Computed values

a Si dangling bond (backed by three O) near the interface of SiO2 on Si0.75Ge0.25(001) strained to Si, 3.6 Å into the amorphous SiO2 from interface 2, total charge 0, reaction: Si-H + HCl → Si-Cl + H2; r2SCAN + transition-state theory with a kT/h prefactor (remark: one path at one site in one model; not checked against measurements); log10 of the zero-point-energy-corrected forward reaction frequency in Hz (s⁻¹) at 125 °C: -6.0; log10 of the zero-point-energy-corrected forward reaction frequency in Hz (s⁻¹) at 400 °C: 2.0; decadic logarithm of the ZPVE-corrected rate constant of the reverse reaction in s⁻¹ at 125 °C: -13.1; decadic logarithm of the ZPVE-corrected rate constant of the reverse reaction in s⁻¹ at 400 °C: -2.3
an N dangling bond (backed by two Si) near the interface of Si3N4 on the polar faces of GaN, 2.7 Å into the amorphous Si3N4 from interface 1, the Ga face, (0001), of GaN against Si3N4, total charge 0, reaction: N• + H2 → N-H + H; r2SCAN+rVV10 + transition-state theory with a kT/h prefactor (remark: one path at one site in one model; the released atom ends up bonded, not free; not checked against measurements); log10 of the zero-point-energy-corrected forward reaction frequency in Hz (s⁻¹) at 125 °C: 10.1; log10 of the zero-point-energy-corrected forward reaction frequency in Hz (s⁻¹) at 400 °C: 11.5; decadic logarithm of the ZPVE-corrected rate constant of the reverse reaction in s⁻¹ at 125 °C: -7.3; decadic logarithm of the ZPVE-corrected rate constant of the reverse reaction in s⁻¹ at 400 °C: 1.2
near-interface oxygen vacancy in a-Al2O3/a-InGa3Zn2O8, 5.2 Å into the amorphous Al2O3 from interface 1, total charge +2, reaction: H in the O vacancy + H on a nearby anion → the vacancy + H2; r2SCAN + transition-state theory with a kT/h prefactor (remark: one path at one site in one model; the H2 is bound to the site; the reactants have a lower arrangement; not checked against measurements); log10 of the zero-point-energy-corrected forward reaction frequency in Hz (s⁻¹) at 125 °C: 1.1; log10 of the zero-point-energy-corrected forward reaction frequency in Hz (s⁻¹) at 400 °C: 6.1
Ge dangling bond with mixed back-bonding (two Si, one Ge) near SiO2-covered relaxed Si0.5Ge0.5(001), 0.5 Å into the Si0.5Ge0.5 from interface 2, total charge 0, reaction: Ge• + H2 → Ge-H + H; HSE06 + transition-state theory with a kT/h prefactor (remark: one path at one site in one model; the released atom ends up bonded, not free; the reactants have a lower arrangement; this method missed its lab check); log10 of the zero-point-energy-corrected forward reaction frequency in Hz (s⁻¹) at 125 °C: 9.9; log10 of the zero-point-energy-corrected forward reaction frequency in Hz (s⁻¹) at 400 °C: 11.4
O-vacancy defect near the interface between SiO2 and Si(001), 0.0 Å into the Si from interface 1, total charge 0, reaction: Si-Si + HF → Si-F + H-Si; r2SCAN+rVV10 + transition-state theory with a kT/h prefactor (remark: one path at one site in one model; an end point may not be fully relaxed; more than one step, with one saddle converged; the path dips below its start; the reactants have a lower arrangement; not checked against measurements); log10 of the zero-point-energy-corrected forward reaction frequency in Hz (s⁻¹) at 125 °C: -3.2; log10 of the zero-point-energy-corrected forward reaction frequency in Hz (s⁻¹) at 400 °C: 3.6
threefold-coordinated Si atom with one dangling bond and three C neighbours, near the interface between SiO2 and the polar (0001) and (000-1) faces of 4H-SiC (model no. 3), 0.6 Å into the 4H-SiC from interface 1, the Si face, (0001), of 4H-SiC against SiO2, total charge 0, reaction: Si-H → bare Si + H in a nearby bond; r2SCAN + transition-state theory with a kT/h prefactor (remark: one path at one site in one model; the bonds that change differ from those named; the same calculation in HSE06 missed its lab check); log10 of the zero-point-energy-corrected forward reaction frequency in Hz (s⁻¹) at 125 °C: -41.1; log10 of the zero-point-energy-corrected forward reaction frequency in Hz (s⁻¹) at 400 °C: -18.8; decadic logarithm of the ZPVE-corrected rate constant of the reverse reaction in s⁻¹ at 125 °C: 10.2; decadic logarithm of the ZPVE-corrected rate constant of the reverse reaction in s⁻¹ at 400 °C: 11.5
gallium dangling bond back-bonded to three nitrogen atoms near the interface of SiO2 on polar GaN faces, 0.7 Å into the GaN from interface 1, the Ga face, (0001), of GaN against SiO2, total charge +1, reaction: Ga-H + H on an anion → bare Ga + H2; r2SCAN + transition-state theory with a kT/h prefactor (remark: one path at one site in one model; not checked against measurements); log10 of the zero-point-energy-corrected forward reaction frequency in Hz (s⁻¹) at 125 °C: 7.9; log10 of the zero-point-energy-corrected forward reaction frequency in Hz (s⁻¹) at 400 °C: 10.2
regular Al-O bond near the a-Al2O3/a-In3GaZn2O8 interface, 2.8 Å into the amorphous Al2O3 from interface 2, total charge 0, reaction: among the atoms of Al-O + HF, a step that breaks O-Al, Al-O, Al-O and O-H and forms Al-O, Al-O and O-H; HSE06 + transition-state theory with a kT/h prefactor (remark: one path at one site in one model; a more direct path may be much lower; more than one step, with one saddle converged; not checked against measurements); log10 of the zero-point-energy-corrected forward reaction frequency in Hz (s⁻¹) at 125 °C: 6.9; log10 of the zero-point-energy-corrected forward reaction frequency in Hz (s⁻¹) at 400 °C: 9.6; decadic logarithm of the ZPVE-corrected rate constant of the reverse reaction in s⁻¹ at 125 °C: 1.1; decadic logarithm of the ZPVE-corrected rate constant of the reverse reaction in s⁻¹ at 400 °C: 6.2
•Si≡(Ge,O,Si) dangling bond near the interface of the HfO2/SiO2/Si0.75Ge0.25(001) stack with the Si0.75Ge0.25 strained to Si, 0.6 Å into the Si0.75Ge0.25 from interface 1, the upper (001) face of Si0.75Ge0.25 against SiO2, total charge 0, reaction: Si• + HF → Si-F + H; HISS + transition-state theory with a kT/h prefactor (remark: one path at one site in one model; the released atom ends up bonded, not free; an end point may not be fully relaxed; the reactants have a lower arrangement; not checked against measurements); log10 of the zero-point-energy-corrected forward reaction frequency in Hz (s⁻¹) at 125 °C: -0.5; log10 of the zero-point-energy-corrected forward reaction frequency in Hz (s⁻¹) at 400 °C: 5.2
Si dangling bond with three Si back-bonds in the near-interface region of Si(001) covered by Si2N2O, 1.0 Å into the Si from interface 2, total charge +1, reaction: Si-H + H on an anion → bare Si + H2; HISS + transition-state theory with a kT/h prefactor (remark: one path at one site in one model; the H2 is bound to the site; the same calculation in HSE06 missed its lab check); log10 of the zero-point-energy-corrected forward reaction frequency in Hz (s⁻¹) at 125 °C: 2.9; log10 of the zero-point-energy-corrected forward reaction frequency in Hz (s⁻¹) at 400 °C: 7.2; decadic logarithm of the ZPVE-corrected rate constant of the reverse reaction in s⁻¹ at 125 °C: 10.2; decadic logarithm of the ZPVE-corrected rate constant of the reverse reaction in s⁻¹ at 400 °C: 11.6
an O vacancy near the interface of amorphous HfO2 on amorphous InGaZn4O7, 2.0 Å into the amorphous InGaZn4O7 from interface 2, total charge +1, reaction: H in the O vacancy → the vacancy + H on a nearby anion; r2SCAN + transition-state theory with a kT/h prefactor (remark: one path at one site in one model; may include a change elsewhere in the stack; not checked against measurements); log10 of the zero-point-energy-corrected forward reaction frequency in Hz (s⁻¹) at 125 °C: -9.3; log10 of the zero-point-energy-corrected forward reaction frequency in Hz (s⁻¹) at 400 °C: 0.0; decadic logarithm of the ZPVE-corrected rate constant of the reverse reaction in s⁻¹ at 125 °C: -3.8; decadic logarithm of the ZPVE-corrected rate constant of the reverse reaction in s⁻¹ at 400 °C: 3.2
near-interfacial regular In-O bond in model 2 of the amorphous SiO2/InGaZnO4 stack, both layers being amorphous, 0.4 Å into the amorphous SiO2 from interface 1, total charge 0, reaction: In-O + NH3 → In-NH2 + H-O; HSE06 + transition-state theory with a kT/h prefactor (remark: one path at one site in one model; the bonds that change differ from those named; may include a change elsewhere in the stack; not checked against measurements); log10 of the zero-point-energy-corrected forward reaction frequency in Hz (s⁻¹) at 125 °C: -24.1; log10 of the zero-point-energy-corrected forward reaction frequency in Hz (s⁻¹) at 400 °C: -8.8
regular O atom near the a-HfO2/a-InGa3Zn2O8 interface, 3.0 Å into the amorphous HfO2 from interface 2, total charge +1, reaction: O-H → H on another O, sought towards the channel's middle; HISS + transition-state theory with a kT/h prefactor (remark: one path at one site in one model; not checked against measurements); log10 of the zero-point-energy-corrected forward reaction frequency in Hz (s⁻¹) at 125 °C: -4.7; log10 of the zero-point-energy-corrected forward reaction frequency in Hz (s⁻¹) at 400 °C: 2.7; decadic logarithm of the ZPVE-corrected rate constant of the reverse reaction in s⁻¹ at 125 °C: -3.0; decadic logarithm of the ZPVE-corrected rate constant of the reverse reaction in s⁻¹ at 400 °C: 3.7
a Si dangling bond (backed by three N) near the interface of Si3N4 on the polar faces of Al0.25Ga0.75N, 5.1 Å into the amorphous Si3N4 from interface 2, the N face, (000-1), of Al0.25Ga0.75N against Si3N4, total charge 0, reaction: Si• + H2 → Si-H + H; LC-ωPBE + transition-state theory with a kT/h prefactor (remark: one path at one site in one model; not checked against measurements); log10 of the zero-point-energy-corrected forward reaction frequency in Hz (s⁻¹) at 125 °C: 9.0; log10 of the zero-point-energy-corrected forward reaction frequency in Hz (s⁻¹) at 400 °C: 10.8; decadic logarithm of the ZPVE-corrected rate constant of the reverse reaction in s⁻¹ at 125 °C: 10.5; decadic logarithm of the ZPVE-corrected rate constant of the reverse reaction in s⁻¹ at 400 °C: 11.7
V_O near the Al2O3/GaN(0001) interface, 1.1 Å into the amorphous Al2O3 from interface 1, the Ga face, (0001), of GaN against Al2O3, total charge 0, reaction: the O vacancy + H2 → 2 H on its cations; r2SCAN+rVV10 + transition-state theory with a kT/h prefactor (remark: one path at one site in one model; not checked against measurements); log10 of the zero-point-energy-corrected forward reaction frequency in Hz (s⁻¹) at 125 °C: 7.9; log10 of the zero-point-energy-corrected forward reaction frequency in Hz (s⁻¹) at 400 °C: 10.2; decadic logarithm of the ZPVE-corrected rate constant of the reverse reaction in s⁻¹ at 125 °C: -9.6; decadic logarithm of the ZPVE-corrected rate constant of the reverse reaction in s⁻¹ at 400 °C: -0.1
Ge dangling bond with mixed back-bonding (two Si, one Ge) near SiO2-covered relaxed Si0.25Ge0.75(001), 0.9 Å into the Si0.25Ge0.75 from interface 1, total charge 0, reaction: Ge-H → bare Ge + H in a nearby bond; HSE06 + transition-state theory with a kT/h prefactor (remark: one path at one site in one model; this method missed its lab check); log10 of the zero-point-energy-corrected forward reaction frequency in Hz (s⁻¹) at 125 °C: -14.5; log10 of the zero-point-energy-corrected forward reaction frequency in Hz (s⁻¹) at 400 °C: -3.1